DFT results

revTPSS gives the Ni-Cu compound NiCu [No. 221] a near-Fermi-level density of states (DOS, window half-width ≈ 0.2 eV) of 1.564 states/eV per atom, a ⟨vF⟩ of 1.859 10⁵ m/s, a spin polarization P close to the Fermi level of -46.73 % and a largest single-site spin moment (m_max) of 0.181 μ_B.
PBE+U gives the strontium samarium nickel oxide SrSmNi2O5 [No. 51] an enthalpy of formation of -2.29 eV per atom.